DFT results

With SevenNet-l3i5 (machine-learned potential), we obtain for Y2Sc2GaN5 (R3m) (-2% biaxial strain in the (0001) plane) a strain energy per atom of 12.13 meV atom⁻¹ and an average in-plane stress (tensile positive) of -7.907 GPa.
With DFT-LDA, we obtain for a sheet of WMoSe₄ (biaxial in-plane strain ε = +1%) an electron affinity of 3.89 eV.
Calculations on monoclinic WMo₅N₆ (No. 12) (shear strain of +3.38% between the [100] and [001] directions) with WC yield a density of electronic states g(E) within roughly 0.4 eV on either side of the Fermi level of 0.485 states/eV per atom.
Calculations on TaTi3Si3Ge (Pm) with DFT (PBEsol) yield an E_f of -0.72 eV/atom.
With PBE0, we obtain for InSbTe3 (Cm) a theoretical band-gap energy of 1.30 eV.
Calculations on rhombohedral Ga₆InSb₇ (No. 160) with PET-MAD-S 1.6 (machine-learned potential) yield an isotropic shear modulus μ (Hill approximation) of 26.70 GPa, an E_VRH of 67.29 GPa, a c11 of 86.53 GPa, a c12 of 28.43 GPa, a c13 of 23.69 GPa and a c33 of 95.71 GPa.
Calculations on MnFeCo6 (P4/mmm) (-0.8% biaxial strain in the (110) plane) with DFT (PBEsol) (remark: doubtful) yield a lattice strain Δd/d_0 of the (110) planes of 0.418 %.
Calculations on orthorhombic HgInGaSe₄ (No. 39) (at a pressure of 2 GPa) with DFT (PBEsol) yield a lattice parameter a of 7.945 Å, a unit cell dimension b of 7.859 Å, a c of 11.30 Å, a ρ of 6.597 g/cc, an avg. NN distance r_NN of 2.478 Å and a smallest first-neighbour distance of selenium of 2.389 Å.